Simulation summary

Crystal & Symmetry & Case & Method & Result \\
\hline
Ta$_2$Nb$_2$MoC$_5$ & Imm2, No. 44 & - & PET-OMat-S (machine-learned potential) & bulk elastic modulus 301 GPa \\
CeC$_3$O$_6$H$_3$ & R3m, No. 160 & (0001) biaxial strain, ε = -2% & DFT-PBEsol & total magnetic moment per atom 0.08 μB/atom \\